Simulation summary

GGA-PBE predicts that a nanosheet of GeSb2STe3 (-3% in-plane uniaxial strain perpendicular to the shortest lattice vector) (remark: doubtful) has a conduction band minimum below the vacuum level of 4.5 eV.
Measurements on BiFeO3 (perovskite) find a saturation moment per atom of 0.01 μB (in a saturating field, 5 K, weak ferromagnetism of canted antiferromagnet, epitaxial film, SQUID magnetometry). vdW-DF-C09 predicts that BiFeO3 (R3m) has a magnetic moment per atom of 0.6 μB per atom.
GGA-PBE gives Cr2Br5 (#15) an average distance from the Br site to its 2 nearest neighbors of 2.539 Å.
GGA-PBEsol predicts that Fe5Co3 (#12) ((001) plane strained biaxially by +2.4%, remaining dimensions unchanged) has a magnetic moment per atom of 2.3 μB per atom.
GGA-PBEsol predicts that AgLiCuS2 (#119) (at 4 gigapascals) has an atomic volume of 15 Å^3/atom.
EAM (force field) gives PtAu (P-6m2) (+0.5% uniaxial strain along [0001]) an atomic volume of 16 Å^3/atom.
GFN1-xTB (tight binding) predicts that ordered ZrW0.5Mo0.5S4 (#6) (ε_biax = +1% in the (001) plane) (remark: doubtful: it relaxed to a cell whose proportions differ from the given one's by over 8%) has an atomic volume of 19 Å^3/atom.
GGA-PBE predicts that BaTaO3 (#221) (ε_biax = -1% in the (001) plane) has an electronic density of states near the Fermi level (within about 0.2 eV) of 0.228 states/eV per atom.